crystal, space group, system, theory, result
Sc2SeTe2, -, sheet, PBE, electron affinity (EA) 4.93 eV
YFe₃, No. 166, -, r2SCAN+rVV10, calculated band gap 0.00 eV